* Pd6PTe2 (space group I4mm): HSE06 hybrid DFT average DOS within approximately ±0.2 eV of the Fermi level 0.365 states/eV per atom
* K₂ZrTaS₆ (space group Fm3̄m, No. 225): r2SCAN meta-GGA mean atomic volume 24.1 Å^3/atom
* C₆H₁₈Si₂Po (space group C2/c, No. 15): PET-MAD-S 1.6+D3(BJ) (machine-learned potential) compression modulus 8 GPa
* Nb5Mo (space group P-3m1): MACE-MPA-0 (machine-learned potential) GH 33.99 GPa, Young's modulus (Voigt–Reuss–Hill average) 96.41 GPa, single-crystal elastic constant C11 243.1 GPa, single-crystal elastic constant C12 172.4 GPa, single-crystal elastic constant C13 183.5 GPa, single-crystal elastic constant C33 211.6 GPa
* Ta₄Ti₃ (space group P6/mmm, No. 191): PET-MAD-S 1.6 (machine-learned potential) (remark: doubtful: the cell is unstable against strain in DFT) GH 25.36 GPa, Young's modulus (Voigt–Reuss–Hill average) 71.70 GPa, single-crystal elastic constant C11 205.9 GPa, single-crystal elastic constant C12 93.46 GPa, single-crystal elastic constant C13 95.85 GPa, single-crystal elastic constant C33 279.7 GPa
* Ta₂NbAsO₁₀ (space group Cm, No. 8): DFT (PBEsol) mean As-site bond distance (CN = 5) 1.827 angstrom
* Ti₂Co₄Al₃ (space group P3̄m1, No. 164): r2SCAN+rVV10 mean atomic volume 12.7 Å^3/atom
* SrPdSb (space group P6₃/mmc, No. 194): r2SCAN meta-GGA compression modulus 60 GPa